gas-phase FeH(CO) fragmentation yielding FeH and CO
functional: ωB97M-V//ωB97X-D3(BJ)
remark: not checked against measurements; unsure, as CCSD(T) disagrees
bond dissociation energy (BDE) at 0 K: 1.12 eV

gas-phase dissociation NMe3 → NMe2 + CH3, parent molecule: trimethylamine
functional: CCSD(T)//ωB97X-D3(BJ)
remark: not checked against measurements
bond dissociation energy (BDE) at 0 K: 3.30 eV

vapor-phase elimination of atomic H from CH3I to give CH2I
functional: ωB97M-V//ωB97X-D3(BJ)
remark: not checked against measurements
bond dissociation energy (BDE) at 0 K: 4.29 eV

gas-phase dissociation InH(OiPr) → InH + OiPr
functional: r2SCAN-D4//ωB97X-D3(BJ)
remark: not checked against measurements
bond dissociation energy (BDE) at 0 K: 1.98 eV

vapor-phase elimination of atomic H from GeH2I to give GeHI
functional: CCSD(T)//ωB97X-D3(BJ)
remark: not checked against measurements
bond dissociation energy (BDE) at 0 K: 1.95 eV

vapor-phase elimination of atomic I from YI2(OH) to give YI(OH)
functional: B2GP-PLYP-D3(BJ)//ωB97X-D3(BJ)
remark: not checked against measurements
bond dissociation energy (BDE) at 0 K: 3.91 eV

the gas-phase dissociation TaCl3(OH) → TaCl2(OH) + Cl
functional: r2SCAN-D4//ωB97X-D3(BJ)
remark: not checked against measurements; a ground state's spin is unsure
bond dissociation energy (BDE) at 0 K: 4.41 eV

vapor-phase elimination of atomic I from CH3I to give CH3
functional: ωB97M-V//ωB97X-D3(BJ)
remark: not checked against measurements
bond dissociation energy (BDE) at 0 K: 2.32 eV

vapor-phase elimination of atomic O from POF3 to give PF3
functional: CCSD(T)//ωB97X-D3(BJ)
remark: not checked against measurements
bond dissociation energy (BDE) at 0 K: 5.58 eV

the gas-phase dissociation ReOCl3 → ReCl3 + O
functional: CCSD(T)//ωB97X-D3(BJ)
remark: not checked against measurements; some of this molecule's thresholds have a large triples correction
bond dissociation energy (BDE) at 0 K: 6.29 eV

vapor-phase elimination of atomic I from FeI(CO)2 to give Fe(CO)2
functional: B2GP-PLYP-D3(BJ)//ωB97X-D3(BJ)
remark: not checked against measurements; spin-contaminated
bond dissociation energy (BDE) at 0 K: 2.44 eV

the gas-phase dissociation SMe → CH3 + S, parent molecule: methanethiyl radical
functional: B2GP-PLYP-D3(BJ)//ωB97X-D3(BJ)
remark: not checked against measurements
bond dissociation energy (BDE) at 0 K: 3.00 eV

the gas-phase dissociation SeH(OMe) → SeH + OCH3
functional: r2SCAN-D4//ωB97X-D3(BJ)
remark: not checked against measurements
bond dissociation energy (BDE) at 0 K: 1.96 eV

gas-phase dissociation MoMeCl5 → MoCl5 + CH3
functional: B2GP-PLYP-D3(BJ)//ωB97X-D3(BJ)
remark: not checked against measurements
bond dissociation energy (BDE) at 0 K: 0.61 eV

vapor-phase elimination of atomic Cl from PbCl4 to give PbCl3
functional: r2SCAN-D4//ωB97X-D3(BJ)
remark: not checked against measurements
bond dissociation energy (BDE) at 0 K: 2.43 eV

vapor-phase elimination of atomic H from NSi2H6 to give SiH3NSiH2, parent molecule: disilylaminyl radical
functional: r2SCAN-D4//ωB97X-D3(BJ)
remark: not checked against measurements
bond dissociation energy (BDE) at 0 K: 1.86 eV

the gas-phase dissociation HfCl3(acac) → HfCl3 + acac, acac: acetylacetonato
functional: r2SCAN-D4//ωB97X-D3(BJ)
remark: not checked against measurements
bond dissociation energy (BDE) at 0 K: 5.50 eV

gas-phase dissociation PbMe4 → PbMe3 + CH3
functional: B2GP-PLYP-D3(BJ)//ωB97X-D3(BJ)
remark: not checked against measurements
bond dissociation energy (BDE) at 0 K: 2.38 eV

vapor-phase elimination of atomic H from GaH(NH3) to give Ga(NH3)
functional: r2SCAN-D4//ωB97X-D3(BJ)
remark: not checked against measurements
bond dissociation energy (BDE) at 0 K: 2.77 eV

vapor-phase elimination of atomic Cl from WCl5(OH2) to give WCl4(OH2)
functional: ωB97M-V//ωB97X-D3(BJ)
remark: not checked against measurements
bond dissociation energy (BDE) at 0 K: 2.55 eV

gas-phase dissociation PtMe3(OH) → PtMe3 + OH
functional: r2SCAN-D4//ωB97X-D3(BJ)
remark: not checked against measurements
bond dissociation energy (BDE) at 0 K: 3.07 eV

gas-phase dissociation PH2(OMe) → PH(OMe) + H
functional: ωB97M-V//ωB97X-D3(BJ)
remark: not checked against measurements
bond dissociation energy (BDE) at 0 K: 3.31 eV

gas-phase dissociation PH2(iPr) → PH(iPr) + H
functional: PBE0-D3(BJ)//ωB97X-D3(BJ)
remark: not checked against measurements
bond dissociation energy (BDE) at 0 K: 3.30 eV

gas-phase SiCl3(NSi2H6) fragmentation yielding SiCl3 and NSi2H6
functional: ωB97M-V//ωB97X-D3(BJ)
remark: not checked against measurements
bond dissociation energy (BDE) at 0 K: 5.01 eV

vapor-phase elimination of atomic Cl from CoFCl to give CoF
functional: B2GP-PLYP-D3(BJ)//ωB97X-D3(BJ)
remark: not checked against measurements; a ground state's spin is unsure
bond dissociation energy (BDE) at 0 K: 4.46 eV

the gas-phase dissociation NiCpF → NiCp + F
functional: PBE0-D3(BJ)//ωB97X-D3(BJ)
remark: not checked against measurements
bond dissociation energy (BDE) at 0 K: 5.16 eV

vapor-phase elimination of atomic Br from TeBr4 to give TeBr3
functional: CCSD(T)//ωB97X-D3(BJ)
remark: not checked against measurements
bond dissociation energy (BDE) at 0 K: 1.80 eV

gas-phase dissociation MeNH2 → CH2NH2 + H, parent molecule: methylamine
functional: CCSD(T)//ωB97X-D3(BJ)
remark: not checked against measurements
bond dissociation energy (BDE) at 0 K: 3.94 eV

gas-phase dissociation BMe2(SiCl3) → BMe(SiCl3) + CH3
functional: PBE0-D3(BJ)//ωB97X-D3(BJ)
remark: not checked against measurements
bond dissociation energy (BDE) at 0 K: 4.26 eV

the gas-phase dissociation ZrCpCl → ZrCp + Cl
functional: B2GP-PLYP-D3(BJ)//ωB97X-D3(BJ)
remark: not checked against measurements; a ground state's spin is unsure
bond dissociation energy (BDE) at 0 K: 5.74 eV

the gas-phase dissociation Zn(MeCp)2 → Zn(MeCp) + MeCp
functional: r2SCAN-D4//ωB97X-D3(BJ)
remark: not checked against measurements
bond dissociation energy (BDE) at 0 K: 2.35 eV

gas-phase dissociation Ni(CO)3(SMe2) → Ni(CO)3 + Me2S
functional: PBE0-D3(BJ)//ωB97X-D3(BJ)
remark: not checked against measurements
bond dissociation energy (BDE) at 0 K: 0.85 eV